Calculated properties

* gaseous [AlI3]2, name: aluminium triiodide dimer: ωB97M-V//ωB97X-D3(BJ) (remark: not checked against measurements) adiabatic ionization energy (rearranged cation) 8.57 eV, vertical EA 0.70 eV, adiabatic EA with rearrangement of the anion 2.08 eV, vertical detachment energy (VDE) of the structurally rearranged anion 4.19 eV
* gaseous CH3C(O)CHC(CF2)OH: ωB97M-V//ωB97X-D3(BJ) (remark: not checked against measurements) adiabatic ionization energy (AIE) 7.98 eV